Calculated properties

r²SCAN+rVV10 predicts that a 2-atom Ti cluster on Si(100)-(2×1), with one H on each dimer atom (lowest form found, including any reaction with the surface) (remark: this method missed its lab check; it reacts with the surface, and a lower structure may well be missing) has an energy per atom relative to the bulk metal of 1.26 eV and a binding energy per atom against free atoms (positive if bound) of 3.62 eV.
r²SCAN+rVV10 gives Pd_6 supported on single-layer h-BN (lowest-energy isomer identified, without surface reaction) (remark: this method missed its lab check; this method wrongly makes the bulk metal magnetic) an energy per atom relative to the bulk metal of 1.94 eV.
PBEsol predicts that Ni_4 on low-temperature (α) cristobalite SiO2(101), 4.9 F·nm⁻² (lowest-energy isomer identified, without surface reaction) (remark: the same calculation in r2SCAN+rVV10 missed its lab check) has an energy per atom relative to the bulk metal of 2.58 eV and a binding energy per atom against free atoms (positive if bound) of 2.88 eV.
r²SCAN+rVV10 predicts that Mo6 on S-deficient monolayer MoS2 (freestanding, one S vacancy per 16 top S sites) (lowest-energy isomer identified, without surface reaction) (remark: this method missed its lab check; the program warned about an electronic state) has an energy per atom relative to the bulk metal of 2.20 eV and a binding energy per atom against free atoms (positive if bound) of 3.79 eV.
PBEsol predicts that Pt_5 cluster adsorbed on Ti(0001) (lowest-energy isomer identified, without surface reaction) (remark: the same calculation in r2SCAN+rVV10 missed its lab check; the program warned about an electronic state; the slab's magnetism may be an artefact) has an energy per atom relative to the bulk metal of -1.45 eV, a binding energy per atom against free atoms (positive if bound) of 7.86 eV and an energy to split into adsorbed clusters of 3 and 2 atoms of 0.06 eV.
PBEsol gives 2-atom Rh cluster on clean Ge(100), p(2×2) asymmetric-dimer reconstruction (lowest-energy isomer located, incl. any surface reaction) (remark: the same calculation in r2SCAN+rVV10 missed its lab check; may include a change of the surface itself; an atom lies within the surface; it reacts with the surface, and a lower structure may well be missing) an energy per atom relative to the bulk metal of 0.16 eV and a binding energy per atom against free atoms (positive if bound) of 6.51 eV.
PBEsol predicts that a 5-atom Ir cluster on TiN(111), with a full layer of O in the places of the next N, and H on one O in three (lowest form found, unreacted with the surface) (remark: the same calculation in r2SCAN+rVV10 missed its lab check; a larger cell may hold a lower, longer shape; rests on an intact structure that is metastable against reacting with the surface; an idealized termination) has an energy per atom relative to the bulk metal of 3.35 eV, a binding energy per atom against free atoms (positive if bound) of 5.03 eV and an energy to split into adsorbed clusters of 3 and 2 atoms of 4.78 eV.
PBEsol predicts that Fe_5 on clean monoclinic HfO2(-111) (lowest-energy isomer identified, without surface reaction) (remark: the same calculation in r2SCAN+rVV10 missed its lab check) has an energy per atom relative to the bulk metal of 1.85 eV, a binding energy per atom against free atoms (positive if bound) of 3.80 eV and an energy to split into adsorbed clusters of 3 and 2 atoms of 2.76 eV.